r²SCAN gives the Zn–F complex (Zn_Ga–F_N) in GaN (charge -1, atom: Zn with 3 N at 1.96 to 1.99 Å and 1 F at 2.08 Å, part of the defect) a ground-state partial charge on zinc from Bader analysis of 1.10 e. r2SCAN with semicore states predicts that an O atom (bonded to 3 Ga at 1.83 to 2.08 Å) in a-GaZnO (Ga:Zn = 1:1) (pristine structure from quench run 8) (remark: such values missed their lab check; a learned potential made the glass) has a ¹⁷O NMR quadrupolar coupling parameter C_Q of 4.49 MHz. LAK on r2SCAN geometries gives α-Ga2O3 (R-3c) containing 1.3×10²¹ cm⁻³ substitutional Mo on Ga sites (3.12% site fraction) (without spin-orbit coupling, periodic arrangement of neutral dopant atoms, undoped bulk r2SCAN cell dimensions) (remark: not checked against measurements) a band centre of the minority-spin Mo d states in the conduction band above the VBM of 5.94 eV, a minority-spin Mo d conduction-band level bottom above the VBM of 5.83 eV, a maximum energy of the minority-spin Mo d level within the conduction band above the VBM of 6.10 eV, an electron occupancy of the spin-down (minority) Mo d level in the conduction band of 0.0 % and a Mo projection of the minority-spin Mo d-like band in the CB of 74 %. optB88-vdW//rev-vdW-DF2 gives scission of surface-bound Mo(CH2CHCHCH2)(CH2CHCCH2) into surface-bound Mo(CH2CHCHCH2) and CH2CHCCH2 on Mo(110) predosed with O to 8.0 atoms/nm² (periodic surface cell of 1.12 square nanometres) (remark: this method puts whole depositions too far uphill; the layer rearranges into a higher form than its reference, and a lower one may exist) a Δ_rE for separately adsorbed species of -0.09 eV. PBEsol (partly with r2SCAN force constants) + T-matrix and Boltzmann transport predicts that N at an interstitial site in ZnO (charge state +1, 2 unpaired electrons, free-carrier scattering neglected, defect concentration 1 × 10²⁰ cm⁻³, directionally averaged) (remark: the same calculation in r2SCAN missed its lab check on dopants that give free carriers; the defect's scattering is probably a little low; leaves out scattering by the defect's spin or reorientation; from a small supercell, whose images affect the defect strongly) has a κ_ph at 300 K for a 20 nm phonon-boundary scattering length of 8.77 W/mK, a κ_ph at 300 K for a 100 nm phonon-boundary scattering length of 16.0 W/mK and a κ_ph at 300 K for a 1000 nm phonon-boundary scattering length of 25.7 W/mK. r2SCAN+rVV10 gives antipolar orthorhombic (Pbca) ZrO2 co-doped with 9.38 cat.% La and 9.38 cat.% V (zero stress, one Zr26La3V3O64 special quasirandom structure (SQS)) a CN_eff(La) of 6.9, a mean bond length at La sites of 2.393 Å, a CN_eff(Zr) of 6.6, a mean bond length at Zr sites of 2.147 Å, a CN_eff(V) of 4.2 and a mean bond length at V sites of 1.817 Å. transition-state theory on PBEsol predicts that a single Zr adatom on Ti(0001) (remark: the same calculation in r2SCAN+rVV10 missed its lab check on barriers; the program warned about an electronic state; only a scale, as the barrier is under 3 kT) has a Γ_hop per path in the easiest direction at 100 °C of 4.6e+10 s⁻¹, a Γ_hop per path in the easiest direction at 250 °C of 1e+11 s⁻¹ and a Γ_hop per path in the easiest direction at 400 °C of 1.6e+11 s⁻¹. PBEsol on rescaled r2SCAN geometries predicts that a single Ar atom inserted into amorphous TiN (in one cell, at the highest saddle of the easiest endless path, with nearby atoms N 2.36, N 2.37, Ti 2.37, Ti 2.39, Ti 2.48, N 2.55, N 2.60, Ti 2.72 Å away, without zero-point energy) (remark: not checked against measurements; the glass itself settled at a site, which makes this unsure; a most stable site has a host atom moved to another place, and a lower one may have been missed; for H in metallic glasses such barriers are mostly above the measured ones; a learned potential made the glass) has a diffusivity activation energy (E_a) of 5.07 eV.